Computed values

Task: estimate the HSE06 hybrid DFT result for ordered NbAs0.125P0.875 (No. 35) (-0.8% biaxial strain in the (010) plane).
Answer: energy relative to the unstrained cell 2.209 meV/atom and mean in-plane stress, positive in tension -2.789 GPa